r2SCAN+rVV10 gives rhombohedral In3Ga4O13As (R-3, rhombohedral) a B0 of 133 GPa.
DFT (r2SCAN) gives rhombohedral Hf3C2S2 (R-3m, rhombohedral) a B0 of 67 GPa.
DFT (r2SCAN) gives trigonal Au5Ag3Pt4 (P-3m1, trigonal) a B0 of 174 GPa.
DFT (r2SCAN) predicts that ZrRh (Cmcm) has a B0 of 168 GPa.
DFT (r2SCAN) predicts that monoclinic La2Ca3Sb3O14 (C2/m, monoclinic) has a B0 of 141 GPa.
DFT (r2SCAN) predicts that monoclinic V28O43 (P2, monoclinic) has a B0 of 153 GPa.
DFT (r2SCAN) gives LiMgPtAl (F-43m) a B0 of 103 GPa.
DFT-PBEsol predicts that BaPdZn (P4/nmm) has a B0 of 30 GPa.
DFT (r2SCAN) predicts that PdAuBi3 (P21/m) has a B0 of 62 GPa.
r2SCAN+rVV10 predicts that monoclinic HfNa2Te3 (C2/c, monoclinic) has a B0 of 32 GPa.
r2SCAN+rVV10 gives monoclinic Al3CuPN5 (P2_1, monoclinic) a B0 of 217 GPa.
DFT (r2SCAN) gives Zr5In7Ga5Sn3 (F222) a B0 of 93 GPa.
r2SCAN+rVV10 gives triclinic Be6Mg2Te3Se5 (P1, triclinic) a B0 of 64 GPa.
r2SCAN+D4 predicts that hexagonal GaSiTe (P6_3mc, hexagonal) has a B0 of 32 GPa.
DFT (r2SCAN) gives tetragonal VTa4C5 (I4/m, tetragonal) a B0 of 314 GPa.
r2SCAN+rVV10 predicts that monoclinic PdNiP4 (P2_1/c, monoclinic) has a B0 of 157 GPa.
DFT (r2SCAN) gives cubic CuIrSc2 (Fm-3m, cubic) a B0 of 136 GPa.
DFT (r2SCAN) predicts that Ti7Ta2Sn2C6As2 (R-3m) has a B0 of 176 GPa.
r2SCAN+rVV10 gives W3TeSe5 (Cmc21) a B0 of 48 GPa.
DFT (r2SCAN) gives orthorhombic Ta7N9 (Immm, orthorhombic) a B0 of 290 GPa.
r2SCAN+rVV10 gives triclinic MoTe6O6F30 (P-1, triclinic) a B0 of 18 GPa.
r2SCAN+rVV10 predicts that trigonal CaBaTe2 (P-3m1, trigonal) has a B0 of 36 GPa.
DFT (r2SCAN) predicts that monoclinic Al2Zn4AgLiO8 (Pc, monoclinic) has a B0 of 126 GPa.
r2SCAN+rVV10 gives orthorhombic CuDyBaTe3 (Cmcm, orthorhombic) a B0 of 43 GPa.